| Crystal | Symmetry | System | Functional | Lower limit of the electrochemical stability window vs. Mg [V] | Mg capacity of the first reduction step [mAh/g] | Oxidative decomposition voltage relative to magnesium metal [V] | Theoretical Mg capacity of the first oxidation plateau [mAh/g] |
|---|---|---|---|---|---|---|---|
| tetragonal MgAl2Te4 | I-4 | metal: Mg | r²SCAN+rVV10 | 0.57 | 273 | 1.08 | 91 |